Simulation summary

Cu₂AgGeTe₄ (I-42m), neutral tellurium vacancy
functional: r²SCAN+rVV10
change of the net moment by a vacancy: 0.00 μB

BaHgO2 (R-3m), (01-12) surface
functional: band alignment (HSE06, as a correction to r²SCAN+rVV10)
margin for making hydrogen at pH 7 by HSE06: 2.53 eV
margin for making oxygen at pH 7 by HSE06: 0.22 eV
limiting margin for splitting neutral water by HSE06 at the most stable face: 0.22 eV